DFT results

compound	space group	system	functional	result	expt.
silver orthophosphate	P-43m	-	MACE-MPA-0 (machine-learned potential)	formation energy -1.18 eV atom⁻¹	Ag3PO4 (P-43n): formation enthalpy = -1005 kJ/mol, or -1.302 eV/atom (298 K)
HfWS4	P-6m2	using the WMoS4 cell parameters	DFT (LDA)	density of electronic states g(E) within roughly 0.2 eV on either side of the Fermi level 0.206 states/eV per atom	-